Simulation summary

r2SCAN gives ScCoH3 (Cmcm) a lowest optical phonon at the zone centre (negative if imaginary) of 177.9 cm⁻¹. EAM (force field) gives TiTaMo<sub>2</sub> (Cmcm) a lowest optical phonon at the zone centre (negative if imaginary) of 92.40 cm⁻¹. MACE-MPA-0 (machine-learned potential) predicts that HfZr<sub>4</sub>Zn<sub>5</sub> (P4/mmm) has a lowest optical phonon at the zone centre (negative if imaginary) of 57.50 cm⁻¹. MACE-MPA-0 (machine-learned potential) predicts that LaSc5Zn4 (P4/mmm) has a lowest optical phonon at the zone centre (negative if imaginary) of 43.58 cm⁻¹.